{"compound": "C", "space_group": "Fd-3m", "system": "Sb_C at the ISF on the (111) plane, charge 0, with its carrier, as in a heavily doped crystal, relative to its site in the bulk", "method": "HSE06 on r²SCAN geometries (VASP)", "remark": "not checked against measurements; the cell has little or no gap", "site energy ΔE in a hexagonal (ABA) stacking environment, 0.3 Å from the central plane of the planar defect [eV]": -0.567, "site energy ΔE in a hexagonal (ABA) stacking environment, 1.8 Å from the central plane of the planar defect [eV]": -0.191}